When Mn4FeGa [C2/m] is calculated with r²SCAN, the density of states within about 0.2 eV of the Fermi level is 0.695 states/eV per atom, the spin polarisation near the Fermi level is -52.78 % and the largest spin moment on one atom is 3.604 μB.
When AgCuCdSiTe4 [I-4] (under biaxial strain of +1.6% in the (001) plane) is calculated with GGA-PBEsol, the volume is 29.2 Å³ per atom.
We ran HSE06 on Pb2ScBiO6 [Fm-3m] (on the lattice of Ba2ScBiO6) and found that its mean electron effective mass is 0.41 electron masses.
We ran GGA-PBEsol on FeIr4 [C2/m] (under biaxial strain of -2% in the (001) plane) and found that its lattice constant a is 8.272 Å, its lattice constant b is 3.713 Å, its lattice constant c is 5.928 Å, its density is 20.80 g/cm³, its mean distance to the nearest neighbour is 2.608 Å and its shortest distance from Fe to its first shell of neighbours is 2.606 Å.